Computed values

With CCSD(T)//ωB97X-D3(BJ), we obtain for the gas-phase dissociative ionization e⁻ + CoI2 → CoI⁺ + I + 2 e⁻ (remark: not checked against measurements; includes a large, rough spin-orbit shift) a thermochemical threshold energy at 0 K of 11.25 eV.

Calculations on a surface Ru atom (bonded to 2 H and 9 Ru; level with the adsorbate-free surface's top heavy atom; one of 2 alike) beside reacted CF2 (turned into CHF2 (with H from the slab, on Ru)) on Ru(0001) surface with a monolayer of hydrogen adsorbed at fcc hollow sites (coverage 0.99 × 10¹⁴ cm⁻²) with PBEsol ΔSCF on r²SCAN+rVV10 geometries (remark: its lab check passed, but had no case like this; other products may be lower) yield a core-level Ru 3d5/2 binding energy (from the Fermi level, calibrated to one measured line) of 279.72 eV and a core-level Ru 3d5/2 binding-energy shift (relative to the substrate's own line) of -0.28 eV.

With HSE06 hybrid DFT, we obtain for Si incorporated on the F sublattice (SiF) in rutile F2Mg (remark: the host's gap may be too narrow) a transition level above valence band (0/-1) of 7.81 eV, a transition level below conduction band (0/-1) of 1.65 eV, a transition level above valence band (-1/-2) of 8.34 eV and a transition level below conduction band (-1/-2) of 1.13 eV.

Calculations on wurtzite ZnO with Al replacing Zn at the 180° domain wall on (21-30) (IDB*, kink density 1 per 2.5 cells, wall displacement via kink migration, charge +1, wall coverage one defect per 89 Å²) with r²SCAN on r²SCAN+rVV10 geometries (remark: not checked against measurements; uncorrected for its images' field, which can attract the wall) yield a barrier for the wall to step through the defect (easier direction) of 0.648 eV, a barrier for the wall to step through the defect (harder direction) of 0.650 eV, a highest overall climb for the wall to pass the defect (easier direction) of 0.654 eV and a highest overall climb for the wall to pass the defect (harder direction) of 0.727 eV.

Calculations on one Ar atom in Si4O5N2 (amorphous) (one amorphous cell, at its Si6N3O3 ring bottleneck, nearest atom 2.01 Å from the center in the gas-free matrix, minimum penetrant–matrix distance Ar–O 2.62 Å) with rev-vdW-DF2 on r²SCAN+rVV10 geometries (remark: not checked against measurements; a learned potential made the glass) yield a barrier to permeation (highest point of the easiest path through the glass, relative to the free gas) of 1.81 eV and a barrier to diffusion (highest point of the easiest path through the glass, relative to the lowest site) of 2.05 eV.

Calculations on OH⁻-mediated Si–N bond breaking in the Si(NH2)2F-NHSiH3 cluster model of silicon nitride in water (1 further explicit water, etchant at 1 mol/L, associative path) with ωB97M-V/C-PCM//B3LYP-D4 (remark: this method missed its lab check; with so few waters the separated reactants lie too high, so the etchant seems too reactive) yield a Gibbs energy of the reactant complex relative to the separated reactants (25 °C) of 13.2 kJ/mol, a Gibbs energy of the first transition state relative to the separated reactants (Si-O forms, 25 °C) of 29.6 kJ/mol, a Gibbs energy of the first intermediate relative to the separated reactants (adduct, 25 °C) of -39.8 kJ/mol, a Gibbs energy of the second intermediate relative to the separated reactants (adduct, 25 °C) of 10.6 kJ/mol and a Gibbs energy of the product complex relative to the separated reactants (25 °C) of -46.4 kJ/mol.

With HSE06 on r²SCAN geometries, we obtain for a Ga atom (bonded to 5 O; 3.69 Å from the defect) at an O vacancy (charge 0; the missing O was bonded to 3 Ga; nearest metals Ga at 1.5 Å, Ga at 1.8 Å, Ga at 2.1 Å, Ga at 3.2 Å and Ga at 3.5 Å) in amorphous ternary oxide containing indium and gallium in a mole ratio of 1 to 5 (remark: such values missed their lab check; a learned potential made the glass) a quadrupole coupling C_Q of ⁷¹Ga of -15.4 MHz.

Calculations on Sn on Hf's site next to interstitial H in monoclinic HfO2 [P21/c] (charge -1, C1 symmetry, atom: the defect's H, with 3 Hf and 4 O as neighbours) with r2SCAN meta-GGA yield a single-atom (Einstein) wavenumber (stiffest axis, with all other atoms held) of 1434 cm-1, a single-atom (Einstein) wavenumber (middle axis, with all other atoms held) of 1347 cm-1 and a single-atom (Einstein) wavenumber (softest axis, with all other atoms held) of 883 cm-1.